compound & symmetry & method & mean distance from Ge to its nearest neighbour [Å] \\
\hline
CoPd$_{2}$GeSb$_{7}$ & P1 & r2SCAN & 2.381 \\
Mg$_{6}$Si$_{3}$Ge & Amm2 & r2SCAN & 2.395 \\
Si$_{4}$CGe$_{3}$ & Cm & PBEsol & 2.225 \\